Calculated properties

In5AlAs3Bi3 (No. 156) (uniaxial [11-20] strain of -1%) was studied in PET-OMat-S+D3(BJ) (machine-learned potential), where its lowest zone-center optical phonon frequency (negative if imaginary) equals 18.37 cm⁻¹.

Pt2CoIn (No. 123) (lattice parameters set to Pt2AuIn values) was studied in PET-OMat-S (machine-learned potential), where its lowest zone-center optical phonon frequency (negative if imaginary) equals 59.76 cm⁻¹.

Within PBEsol, RbPtO6I (No. 149) is found to have a lowest zone-center optical phonon frequency (negative if imaginary) of 67.15 cm⁻¹, an average high-frequency dielectric constant of 4.166, a static refractive index n(0) averaged over directions of 2.041 and a signed birefringence (nε − nω) of -0.628.

CGe13 (No. 119) was studied in PET-OMat-S (machine-learned potential), where its lowest zone-center optical phonon frequency (negative if imaginary) equals 47.86 cm⁻¹, its directionally averaged lattice thermal conductivity κL at 300 K equals 14.51 W/mK, its lattice thermal conductivity κ⊥ (normal to c) at 300 K equals 16.75 W/mK and its isotopically pure lattice thermal conductivity κ_pure at 300 K, averaged over x, y and z equals 15.53 W/mK.

Nb3AsP2 (No. 187) was studied in PET-OMat-S (machine-learned potential), where its lowest zone-center optical phonon frequency (negative if imaginary) equals 146.8 cm⁻¹.

ordered AlP0.25As0.75 (No. 38) was studied in PET-OMat-S (machine-learned potential), where its lowest zone-center optical phonon frequency (negative if imaginary) equals 71.22 cm⁻¹, its directionally averaged lattice thermal conductivity κL at 300 K equals 47.96 W/mK and its isotopically pure lattice thermal conductivity κ_pure at 300 K, averaged over x, y and z equals 47.96 W/mK.

BeHgMg2Se4 (No. 160) was studied in r²SCAN, where its lowest zone-center optical phonon frequency (negative if imaginary) equals 22.84 cm⁻¹.

W2Re (No. 65) was studied in PBEsol, where its lowest zone-center optical phonon frequency (negative if imaginary) equals 92.15 cm⁻¹.